| crystal | system | theory | remark | Arrhenius activation energy for product desorption into the gas phase at 250 °C [eV] | 250 °C desorption rate constant of the gaseous product, as log10(k/s⁻¹) |
|---|---|---|---|---|---|
| amorphous HfO2 with 6.7 OH per nm² | reaction C2H3O2* + H2O → AcOH + OH* at a full inhibitor layer of acetic acid (bound by AcOH + OH* → C2H3O2* + H2O; 6.7 per nm²), 1.19 nm² cell, gas at 10 Pa | transition-state theory on HSE06-D3(BJ)//r²SCAN+rVV10 | r2SCAN+rVV10 missed its lab check on layers' densities and losses; one patch of a glass that a learned potential made; with estimated vibrations | 0.59 | 11.3 |
| amorphous SiO₂ surface bearing 4.1 OH groups per nm² | reaction [C8H17O3P]H* + Hf(NMe2)4 → [C8H17O3P]Hf(NMe2)3* + HNMe2 (Hf(NMe2)4 = tetrakis(dimethylamido)hafnium) at a full inhibitor layer of octylphosphonic acid (bound by OctPO3H2 + OH* → PC8H18O3* + H2O; 4.1 per nm²), less one molecule per cell,, at a gas pressure of 10 Pa, in a 1.45 nm² simulation cell | transition-state theory on HSE06-D3(BJ)//r²SCAN+rVV10 | not checked against measurements; one patch of a glass that a learned potential made; the reference layer relaxed to a lower form; the separated products may be too high; the slab has a lower form; with estimated vibrations | 0.52 | 9.4 |